An O atom (bonded to 1 In and 2 Ga; 2.58 Å from the defect) at an O vacancy holding one H (charge +1; as H on metal; the missing O was bonded to 2 In and 1 Ga; nearest metals Ga at 1.9 Å, In at 2.0 Å, In at 2.4 Å, Ga at 3.3 Å and Zn at 3.4 Å) in a-InGaZnO₄ cooled at a rate of 3 × 10¹² K/s was studied in LAK on r2SCAN geometries (remark: such values missed their lab check; a learned potential made the glass), where its quadrupole coupling C_Q of ¹⁷O equals 4.96 MHz.